Task: estimate the r2SCAN+rVV10 result for uranium(IV) phosphite (P-3m1).
Answer: Bader partial charge averaged over U sites 2.81 e, Bader partial charge averaged over H sites -0.57 e, Bader partial charge averaged over P sites 3.68 e and Bader partial charge averaged over O sites -1.51 e

Q: What does DFT-r2SCAN give for RhCu2Au (P4/mmm)?
A: The Bader partial charge averaged over Rh sites is -0.22 e, the Bader partial charge averaged over Cu sites is 0.29 e and the Bader partial charge averaged over Au sites is -0.35 e.

Q: What does DFT-r2SCAN give for Hf2V4Si3C3 (C2/c)?
A: The Bader partial charge averaged over Hf sites is 1.70 e, the Bader partial charge averaged over V sites is 1.22 e, the Bader partial charge averaged over Si sites is -0.91 e and the Bader partial charge averaged over C sites is -1.85 e.

Q: What does DFT-r2SCAN give for Mg3TaRh4 (R-3m)?
A: The Bader partial charge averaged over Mg sites is 1.59 e, the Bader partial charge averaged over Ta sites is 1.41 e and the Bader partial charge averaged over Rh sites is -1.54 e.

Q: What does DFT-r2SCAN give for Tm2Mo2C3 (C2/m)?
A: The Bader partial charge averaged over Tm sites is 1.67 e, the Bader partial charge averaged over Mo sites is 0.90 e and the Bader partial charge averaged over C sites is -1.72 e.

Q: What does DFT-r2SCAN give for B2 PdBe?
A: The Bader partial charge averaged over Pd sites is -1.53 e and the Bader partial charge averaged over Be sites is 1.53 e.

Q: What does DFT-r2SCAN give for zinc peroxide (Pa-3)?
A: The Bader partial charge averaged over Zn sites is 1.39 e and the Bader partial charge averaged over O sites is -0.70 e.

Q: What does r2SCAN+U give for NaPuSn2Cl8 (P-1)?
A: The Bader partial charge averaged over Na sites is 0.90 e, the Bader partial charge averaged over Pu sites is 2.08 e, the Bader partial charge averaged over Sn sites is 1.37 e and the Bader partial charge averaged over Cl sites is -0.71 e.

Task: estimate the DFT-r2SCAN result for Sc4PS3 (I4/mmm).
Answer: Bader partial charge averaged over Sc sites 1.66 e, Bader partial charge averaged over P sites -1.94 e and Bader partial charge averaged over S sites -1.56 e

Q: What does r2SCAN+rVV10 give for LiTl2EuCl6 (P21/c)?
A: The Bader partial charge averaged over Li sites is 0.92 e, the Bader partial charge averaged over Tl sites is 0.78 e, the Bader partial charge averaged over Eu sites is 1.97 e and the Bader partial charge averaged over Cl sites is -0.74 e.

Task: estimate the r2SCAN+rVV10 result for K3Ta2BS11 (Cc).
Answer: Bader partial charge averaged over K sites 0.85 e, Bader partial charge averaged over Ta sites 2.10 e, Bader partial charge averaged over B sites 1.72 e and Bader partial charge averaged over S sites -0.77 e

Q: What does r2SCAN+U give for NiRhAsO6 (P-31c)?
A: The Bader partial charge averaged over Ni sites is 1.45 e, the Bader partial charge averaged over Rh sites is 1.78 e, the Bader partial charge averaged over As sites is 2.85 e and the Bader partial charge averaged over O sites is -1.01 e.

Q: What does r2SCAN+rVV10 give for BaCeS3 (Pnma)?
A: The Bader partial charge averaged over Ba sites is 1.53 e, the Bader partial charge averaged over Ce sites is 1.96 e and the Bader partial charge averaged over S sites is -1.16 e.

Q: What does DFT-r2SCAN give for SrGe(PO4)2 (C2/c)?
A: The Bader partial charge averaged over Sr sites is 1.72 e, the Bader partial charge averaged over Ge sites is 2.70 e, the Bader partial charge averaged over P sites is 3.89 e and the Bader partial charge averaged over O sites is -1.53 e.

Q: What does r2SCAN+rVV10 give for Cs2NaTlSb2 (Ibam)?
A: The Bader partial charge averaged over Cs sites is 0.69 e, the Bader partial charge averaged over Na sites is 0.80 e, the Bader partial charge averaged over Tl sites is 0.07 e and the Bader partial charge averaged over Sb sites is -1.13 e.

Q: What does DFT-r2SCAN give for Zr2BS MAX phase?
A: The Bader partial charge averaged over Zr sites is 1.74 e, the Bader partial charge averaged over B sites is -2.10 e and the Bader partial charge averaged over S sites is -1.39 e.